DFT results

- the reaction 1/2 [RhCl(PF3)2]2(g) + 1/2 Zn(C2H5)2(g) → Rh(s) + 1/2 ZnCl2(g) + 2 PF3(g) + 1/2 C2H4(g) + 1/2 C2H6(g): optB88-vdW//rev-vdW-DF2 (remark: this method missed its lab check, putting depositions too far uphill) electronic reaction energy 0.35 eV, reaction free energy with each gas at 1 bar (200 °C) -1.62 eV, reaction free energy with each gas at 1 bar (300 °C) -1.99 eV, reaction free energy with each gas at 1 bar (400 °C) -2.36 eV